[PBEsol] PtS4Se2Sn2, neutral S vacancy (site 2 of 4) in a sheet, cell size N_atoms = 27 (remark: doubtful): electron affinity = 4.85 eV
[r2SCAN] AgSrTe3V (space group P21/m, No. 11): net spin moment = 0.34 Bohr magnetons per atom